DFT results

Within r²SCAN, Ge diffusion along the Σ3(111)[1$\bar{1}$0] symmetric tilt GB in fcc Cu (remark: this method missed its lab check) is found to have an excess energy of Ge on a substitutional site over the most favorable Ge configuration there of 0.00 eV and an energy of substitutional Ge paired with an Cu-site vacancy, relative to the lowest-energy Ge state there of 0.95 eV.